Calculated properties

an O vacancy with added N near the interface of amorphous Al2O3 on bixbyite In2O3(001), 4.7 Å into the bixbyite In2O3 from interface 1
functional: HISS
remark: one site in one model; the same calculation in HSE06 missed its lab check
ε(+3/+2) above E$_{V}$ of bixbyite In$_{2}$O$_{3}$: 1.83 eV
ε(+2/0) above E$_{V}$ of bixbyite In$_{2}$O$_{3}$: 2.10 eV
ε(0/-1) above E$_{V}$ of bixbyite In$_{2}$O$_{3}$: 2.50 eV